* SrLu2BeO5 in I4/mcm, no spin: r2SCAN atomic volume 11.2 Å³/atom
* cesium sodium gold phosphide CsNaAuP in Cmcm, no. 63: PBE density 4.61 g/cm³, decomposition energy (negative if stable) -23 meV atom⁻¹, cohesive energy 2.58 eV/atom